Simulation summary

Within PBEsol, NaTiTaS4 [P2/m] is found to have a heat of formation of -1.29 eV/atom. Cu2ZnI4 [I-42m] was studied in r2SCAN+rVV10, where its heat of formation equals -0.39 eV/atom. baddeleyite-type titanium dioxide (gap: G0W0, wavelength: 315, thickness: 500) was studied in r2SCAN with independent particles and G0W0's gap, at long wavelengths, where its independent-particle refractive index in the long-wavelength limit equals 2.47 and its long-wavelength birefringence in the independent-particle approximation equals 0.120. As measured, TiO2 (phase not stated) has a refractive index of 2.7 and a size of the birefringence of 0.287 (single crystal). CsBSe2 [C2/c] was studied in DD-r2SCANH with spin-orbit coupling, where its computed band gap equals 4.19 eV. Within r2SCAN+rVV10, averaged at 300 K, Sr2GaNbO6 [C2/m] is found to have an average effective mass of holes of 1.87 m_0. Within r2SCAN, thorium brannerite (ThTi2O6) is found to have a heat of formation of -3.62 eV/atom. In experiments on it, the formation enthalpy is -3095 kJ/mol (monoclinic (thorutite), 298 K). Within r2SCAN+D4, ZrCl3 (zirconium trichloride) [P63/mcm] is found to have a mass density of 3.02 g/cm3 and an energy above the convex hull of competing phases of 8 meV/atom. Experiment gives ZrCl3 (phase not stated) a density of 3 g/cm³ (291 K). Within r2SCAN, AuSnSb [P213] (no spin) is found to have a volume of 25.0 A^3/atom.